DFT results

## amorphous indium-gallium oxide (2:1 In:Ga), In atom (bonded to 6 O; 3.60 Å from the defect) at an O vacancy holding one H (charge -1; as H on metal; the missing O was bonded to 1 In and 2 Ga; nearest metals In at 1.7 Å, Ga at 1.9 Å, Ga at 2.4 Å, In at 3.2 Å and Ga at 3.4 Å)
r²SCAN results
remark: not checked against measurements; a learned potential made the glass; it may ionize in a larger cell; metals trap two of the electrons, and in HSE06 such forms are almost never as stable as charge +1; without the cell's charged background, about 0.2 eV higher per unit of positive charge; with the core hole its sign may differ
In 1s binding energy shift in the initial-state approximation, relative to the In mean in the pristine film: -0.09 eV
change in the atom's initial-state In 1s binding energy on introducing the defect: 0.00 eV

## amorphous In2O3, In atom (bonded to 5 O; to 6 O without the defect; 2.83 Å from the defect) at interstitial H (charge -1; as H on metal; nearest metals In at 2.0 Å, In at 2.1 Å, In at 2.4 Å, In at 2.8 Å and In at 3.3 Å)
r²SCAN results
remark: not checked against measurements; a learned potential made the glass; usually not the lowest form at this charge; without the cell's charged background, about 0.2 eV higher per unit of positive charge; with the core hole its sign may differ
In 1s binding energy shift in the initial-state approximation, relative to the In mean in the pristine film: 0.10 eV
change in the atom's initial-state In 1s binding energy on introducing the defect: -0.03 eV

## amorphous indium-zinc oxide (2:1 In:Zn), In atom (bonded to 6 O; 3.80 Å from the defect) at an O vacancy holding two H (charge +2; as one H on metal and a hydroxyl; the missing O was bonded to 4 In; nearest metals In at 1.9 Å, In at 2.0 Å, In at 2.4 Å, In at 2.6 Å and In at 3.3 Å)
r²SCAN results
remark: not checked against measurements; a learned potential made the glass; includes a lasting rearrangement of the glass; without the cell's charged background, about 0.2 eV higher per unit of positive charge; with the core hole its sign may differ
In 1s binding energy shift in the initial-state approximation, relative to the In mean in the pristine film: 0.03 eV
change in the atom's initial-state In 1s binding energy on introducing the defect: 0.01 eV

## amorphous In-Ga oxide (In:Ga = 3:1), In atom (bonded to 5 O; to 6 O without the defect; 2.47 Å from the defect) at an O vacancy holding one H (charge +1; as H on metal; the missing O was bonded to 3 In and 1 Ga; nearest metals In at 2.1 Å, Ga at 2.2 Å, In at 2.2 Å, In at 2.5 Å and In at 3.4 Å)
r²SCAN results
remark: not checked against measurements; a learned potential made the glass; without the cell's charged background, about 0.2 eV higher per unit of positive charge; with the core hole its sign may differ
In 1s binding energy shift in the initial-state approximation, relative to the In mean in the pristine film: -0.35 eV
change in the atom's initial-state In 1s binding energy on introducing the defect: 0.44 eV

## amorphous indium-zinc oxide (5:1 In:Zn), In atom (neighbours O at 2.10, 2.16, 2.17, 2.19 and 2.63 Å; H at 1.77 Å; nearest metal Zn at 3.24 Å; 1.77 Å from the defect) at interstitial H (charge -1; as H on metal; nearest metals In at 1.8 Å, Zn at 1.9 Å, In at 2.8 Å, Zn at 2.9 Å and In at 2.9 Å)
r²SCAN results
remark: not checked against measurements; a learned potential made the glass; usually not the lowest form at this charge; without the cell's charged background, about 0.2 eV higher per unit of positive charge; with the core hole its sign may differ
In 1s binding energy shift in the initial-state approximation, relative to the In mean in the pristine film: -0.14 eV
change in the atom's initial-state In 1s binding energy on introducing the defect: -0.10 eV

## low-density amorphous InGaZnO₄ (5.24 g/cm³), In atom (bonded to 5 O; 2.84 Å from the defect) at interstitial H (charge +1; as a hydroxyl; nearest metals Zn at 2.4 Å, Zn at 2.4 Å, Zn at 2.7 Å, In at 2.8 Å and Ga at 2.9 Å)
r²SCAN results
remark: not checked against measurements; a learned potential made the glass; includes a lasting rearrangement of the glass; without the cell's charged background, about 0.2 eV higher per unit of positive charge; with the core hole its sign may differ
In 1s binding energy shift in the initial-state approximation, relative to the In mean in the pristine film: -0.57 eV
change in the atom's initial-state In 1s binding energy on introducing the defect: 0.00 eV

## amorphous In-Ga-Zn oxide (In:Ga:Zn = 10:1:1), In atom (bonded to 5 O; 3.63 Å from the defect) at an O vacancy holding one H (charge -1; as H on metal; the missing O was bonded to 4 In; nearest metals In at 2.0 Å, In at 2.0 Å, In at 2.5 Å, In at 2.5 Å and Zn at 3.4 Å)
r²SCAN results
remark: not checked against measurements; a learned potential made the glass; it may ionize in a larger cell; metals trap two of the electrons, and in HSE06 such forms are almost never as stable as charge +1; without the cell's charged background, about 0.2 eV higher per unit of positive charge; with the core hole its sign may differ
In 1s binding energy shift in the initial-state approximation, relative to the In mean in the pristine film: -0.28 eV
change in the atom's initial-state In 1s binding energy on introducing the defect: -0.01 eV

## a-InGaZnO (In:Ga:Zn = 2:1:2), In atom (bonded to 6 O; 3.17 Å from the defect) at an O vacancy holding two H (charge +2; as one H on metal and a hydroxyl; the missing O was bonded to 2 In and 1 Zn; nearest metals In at 1.8 Å, Zn at 2.5 Å, Zn at 2.7 Å, In at 2.8 Å and Zn at 3.2 Å)
r²SCAN results
remark: not checked against measurements; a learned potential made the glass; the structure isn't a minimum in HSE06; includes a lasting rearrangement of the glass; without the cell's charged background, about 0.2 eV higher per unit of positive charge; with the core hole its sign may differ
In 1s binding energy shift in the initial-state approximation, relative to the In mean in the pristine film: 0.39 eV
change in the atom's initial-state In 1s binding energy on introducing the defect: 0.06 eV

## amorphous indium-zinc oxide (1:1 In:Zn), In atom (bonded to 5 O and 1 H; to 5 O without the defect; 1.92 Å from the defect) at an O vacancy with one H 4.1 Å away (charge -1; as H on metal; the missing O was bonded to 2 In and 2 Zn; the metals nearest to the vacant site are Zn at 1.6 Å, In at 1.8 Å, In at 2.5 Å, In at 3.1 Å and Zn at 3.3 Å)
r²SCAN results
remark: not checked against measurements; a learned potential made the glass; metals trap two of the electrons, and in HSE06 such forms are almost never as stable as charge +1; without the cell's charged background, about 0.2 eV higher per unit of positive charge; with the core hole its sign may differ
In 1s binding energy shift in the initial-state approximation, relative to the In mean in the pristine film: 0.21 eV
change in the atom's initial-state In 1s binding energy on introducing the defect: 0.45 eV

## amorphous indium-gallium oxide (1:2 In:Ga), In atom (neighbours O at 2.06, 2.18, 2.20, 2.20 and 2.31 Å; nearest metal Ga at 2.99 Å; 3.96 Å from the defect) at an O vacancy (charge +2; the missing O was bonded to 3 In and 1 Ga; nearest metals In at 2.3 Å, In at 2.3 Å, Ga at 2.5 Å, In at 2.9 Å and Ga at 3.6 Å)
r²SCAN results
remark: not checked against measurements; a learned potential made the glass; includes a lasting rearrangement of the glass; without the cell's charged background, about 0.2 eV higher per unit of positive charge; with the core hole its sign may differ
In 1s binding energy shift in the initial-state approximation, relative to the In mean in the pristine film: 0.50 eV
change in the atom's initial-state In 1s binding energy on introducing the defect: 0.42 eV